With ωB97X-D3(BJ), we obtain for the vapor-phase exchange reaction of MoF$_6$ with SiH$_3$N(CH$_3$)$_2$ yielding Mo(N(CH$_3$)$_2$)F$_5$ and SiH$_3$F a reaction entropy at 298 K and 1 bar of 17.8 J/(mol K) and a zero-point contribution to the reaction enthalpy of -1.9 kJ/mol.
Calculations on bis(ethylcyclopentadienyl)ruthenium adsorbed on a full inhibitor layer of aniline (bound by aniline + OH* → C6H6N* + H2O; 4.2 per nm²) on Cu$_2$O(100) surface bearing 5.6 bridging OH groups per nm², representing the native oxide of copper (A = 1.43 nm² per cell) with r2SCAN+rVV10 yield a shortest distance from the molecule's H to an inhibitor's H of 2.20 Å, a height of the precursor's Ru above the undisturbed layer's top heavy atom of 3.0 Å and a net Bader charge of the adsorbed molecule of 0.00 e.